DFT results

sapphire (Al2O3), Ag_Al center, charge +1, spin 1/2, about C1 symmetry, nucleus: Ag with 6 O at 1.96 to 2.12 Å, part of the defect and with the most spin | HSE06 (remark: transition-metal guests' couplings missed their lab check; the orbital term is left out, and may be large) | b(¹⁰⁷Ag) (A∥ = a + 2b) -25.0 MHz
α-quartz SiO2 (space group P3221), Ag on Si's site, charge +1, spin 1, about C1 symmetry, nucleus: Ag with 4 O at 1.89 to 2.23 Å, part of the defect, 2.23 Å from the atom with the most spin | PBEsol on HSE06 geometries (remark: transition-metal guests' couplings missed their lab check; a lower, rearranged state exists; may be spin-contaminated; the orbital term is left out, and may be large) | b(¹⁰⁷Ag) (A∥ = a + 2b) 5.68 MHz